Compound  Symmetry  Theory  Result
β-Bi5IO7  -  r2SCAN+rVV10  Bader partial charge averaged over Bi sites 1.87 e; Bader partial charge averaged over O sites -1.24 e; Bader partial charge averaged over I sites -0.68 e
FeCo2ZnC  C2/m  DFT-r2SCAN  V/N 10.8 A^3/atom
AlBa2O6Ru  Fm-3m, cubic  DFT-r2SCAN  avg. spin mag. moment per Ru (own + induced) 2.88 Bohr magnetons
Ag4AsSe3  Cc  DFT-r2SCAN  Drude plasma energy ħΩ_p 1.15 eV; v_F,rms 2.70 ×10⁵ m/s; ρ_0λ product 104 ×10⁻¹⁶ Ω m²; ħω_p,min 0.77 eV; Drude plasma energy (maximum over directions) 1.49 eV; product of bulk resistivity and mean free path (ρ_0λ) along the optimal axis 68.7 ×10⁻¹⁶ Ω m²
KO12P3Sn4  R3c, rhombohedral  DFT-r2SCAN  average Bader volume of K 17.6 Å³; average Bader volume of Sn 27.7 Å³; average Bader volume of P 2.8 Å³; average Bader volume of O 17.0 Å³
MoP2V  Pmc2_1, orthorhombic  DFT-r2SCAN  N(E_F) 0.46 per eV per atom
Rh2Sr  P6_3/mmc, hexagonal  DFT-r2SCAN  N(E_F) 0.72 per eV per atom
CaN2OW  Pmc2_1, orthorhombic  DFT-r2SCAN  electric field gradient (EFG) V_zz at oxygen nuclei 2.59 ×10²¹ V/m²; asymmetry parameter of the electric field gradient at O 0.93; magnitude of C_Q(O) 1.60 MHz; highest NQR transition frequency for O 0.428 MHz
AuCNb2  R-3m, rhombohedral  DFT-r2SCAN  resistivity–mean free path product along the worst axis 17.4 ×10⁻¹⁶ Ω m²
Ru2SnU2  P4/mbm, tetragonal  DFT-r2SCAN  imaginary part of the interband dielectric function at 0.5 eV 82; imaginary part of the interband dielectric function at 0.75 eV 59; imaginary part of the interband dielectric function at 1 eV 52; imaginary part of the interband dielectric function at 1.25 eV 42; imaginary part of the interband dielectric function at 1.5 eV 38; imaginary part of the interband dielectric function at 2 eV 32
B2CaLaNi6Pt2  P6/mmm, hexagonal  DFT-r2SCAN  reflectance at 450 nm 51 %; reflectance at 550 nm 52 %; reflectance at 633 nm 52 %; reflectance at 650 nm 52 %
Y2IrZn  Amm2  DFT-r2SCAN  total DOS at the Fermi energy calculated with SOC 0.65 per eV per atom; atomisation energy per atom including spin-orbit effects 4.66 eV atom⁻¹